transition state of the gas-phase ligand exchange Co(Me-amd)2 + Al(CH3)3 → Co(Me-amd)(CH3) + Al(Me-amd)(CH3)2, quartet path, step 1 of 2; Me-amd: N,N'-dimethylacetamidinate / ωB97X-D3(BJ) / separation of the aluminum and nitrogen atoms between which the reaction forms a bond 1.98 Å / Mayer bond order of the new Al–N bond made by the reaction 0.53